formula  space group  method  computed bandgap energy [eV]
vanadium manganese iron carbide (VMn<sub>4</sub>FeC<sub>2</sub>)  P-1, No. 2  r2SCAN  0.00
barium indium rhenium oxide (BaInReO<sub>6</sub>)  P-31c, No. 163  r²SCANh  2.72
Ge3N4  P31c  HSE06  3.80
ScHf2O6  P-62m  PBEsol  0.00
thallium manganese fluoride (Tl<sub>2</sub>MnF<sub>6</sub>)  F-43m, No. 216  HSE06  2.63
niobium rhodium boride (Nb<sub>2</sub>Rh<sub>2</sub>B<sub>3</sub>)  Cmcm, No. 63  r2SCAN  0.00
C28H2O10N28S4  P-1  HSE06+D3  3.38
Ru4O9  C2/c  r2SCAN  0.00
VPdAu3  Cm  r2SCAN  0.00
lanthanum magnesium gallium telluride (LaMgGaTe<sub>4</sub>)  I222, No. 23  DD-r²SCANH with spin-orbit coupling  1.46
Y2PtSe5  P-3  r²SCAN+rVV10  0.23
W4Al  R-3m  r2SCAN  0.00